Computed values

According to r²SCAN+D3(BJ), trigonal Zr₂TiMoS₈ [P3̄m1] has a D(E) averaged from about 0.4 eV below to about 0.4 eV above EF of 0.269 states/eV per atom.

At the vdW-DF2 level, TaTiVHfS8 [P2/m] shows a D(E) averaged from about 0.4 eV below to about 0.4 eV above EF of 0.363 states/eV per atom, a spin polarisation in the vicinity of the Fermi level of 47.84 % and a maximum atom-resolved spin moment of 1.661 μB.

At the HSE06+D3(BJ) level, trigonal ZrSnPt₃Se₁₀ [P3m1] (+1.6% biaxial strain in the (0001) plane) shows a D(E) averaged from about 0.4 eV below to about 0.4 eV above EF of 0.106 states/eV per atom, a strain energy Es of 6.224 meV/atom and a mean biaxial stress (tension positive) of 2.908 GPa.

At the DFT (PBEsol) level, hexagonal Ba₅Ga₆ [P6̄m2] shows a D(E) averaged from about 0.4 eV below to about 0.4 eV above EF of 0.605 states/eV per atom, a Voigt–Reuss–Hill shear modulus of 19.42 GPa, a Hill-averaged Young's modulus of 48.32 GPa, an elastic tensor component C11 of 61.42 GPa, an elastic tensor component C12 of 11.94 GPa and an elastic tensor component C13 of 18.70 GPa.